formula; case; method; remark; result
amorphous Ga-Zn oxide (Ga:Zn = 2:1); "Ga atom (bonded to 5 O; 3.26 Å from the defect) at interstitial H (charge -1; as H on metal; nearest metals Ga at 1.5 Å, Zn at 2.4 Å, Ga at 2.5 Å, Ga at 2.9 Å and Ga at 3.3 Å)"; r2SCAN; "such values missed their lab check; a learned potential made the glass; usually not the lowest form at this charge"; "quadrupole coupling C_Q of ⁷¹Ga 18.7 MHz; field-gradient asymmetry η 0.36"
amorphous form of Ga2O3; Ga atom (bonded to 4 O at 1.83 to 1.88 Å) (the higher in coupling of 2 such), defect-free, quenched sample 5; LAK on r2SCAN geometries; "such values missed their lab check; a learned potential made the glass"; quadrupole coupling C_Q of ⁷¹Ga 11.8 MHz
In-Ga-O in the amorphous phase (In:Ga at. ratio 1:2); Ga atom (bonded to 5 O at 1.88 to 2.00 Å), defect-free, quenched sample 4; r2SCAN with semicore states; "such values missed their lab check; a learned potential made the glass; the sign means little, as η is near 1"; quadrupole coupling C_Q of ⁷¹Ga -11.4 MHz
amorphous Ga-Zn oxide (Ga:Zn = 5:1); Ga atom (bonded to 5 O at 1.86 to 2.00 Å), defect-free, quenched sample 3; LAK on r2SCAN geometries; "such values missed their lab check; a learned potential made the glass"; quadrupole coupling C_Q of ⁷¹Ga 21.2 MHz
amorphous mixed oxide of indium, gallium and zinc in the atomic proportions 1:4:1; "Ga atom (neighbours O at 1.87, 1.88 and 1.90 Å; H at 1.59 Å; nearest metal In at 2.97 Å; 1.54 Å from the defect) at an O vacancy holding one H (charge -1; as H on metal; the missing O was bonded to 3 Ga; nearest metals Ga at 1.5 Å, Ga at 2.1 Å, Ga at 2.4 Å, Ga at 3.7 Å and Ga at 3.8 Å)"; r2SCAN; "such values missed their lab check; a learned potential made the glass; metals trap two of the electrons, and in HSE06 such forms are almost never as stable as charge +1"; "quadrupole coupling C_Q of ⁷¹Ga 26.6 MHz; field-gradient asymmetry η 0.89"
amorphous In-Ga oxide (In:Ga = 1:5); Ga atom (bonded to 5 O at 1.88 to 2.00 Å) (the higher in coupling of 2 such), defect-free, quenched sample 4; r2SCAN with semicore states; "such values missed their lab check; a learned potential made the glass"; quadrupole coupling C_Q of ⁷¹Ga 9.5 MHz